Computed values

Within HSE06+D3, HfSe6Zr2 (space group P-3m1) is found to have a computed VBM–CBM gap of 0.60 eV. Gd8Nb7O32P (space group C2) was studied in r2SCAN (remark: the magnetic order is undecided), where its magnetization M equals 0.00 Bohr magnetons per atom.